Computed values

A freestanding 0.66-nm-thick (111)-oriented thin film of Rh (Fm-3m, #225) (3 atomic layers, with 8 N atoms/nm² adsorbed in an ordered layer on the top face, 300 K, current along [1-21]) was studied in RPBE on rescaled r2SCAN geometries (remark: not checked against measurements; functionals differ widely on its moments), where its ballistic conductance per width (Fermi level shifted by -0.2 eV) equals 12.6 G₀/nm, its ballistic conductance per width (Fermi level shifted by -0.1 eV) equals 12.4 G₀/nm, its ballistic conductance per width (Fermi level shifted by +0.1 eV) equals 11.0 G₀/nm and its ballistic conductance per width (Fermi level shifted by +0.2 eV) equals 11.6 G₀/nm.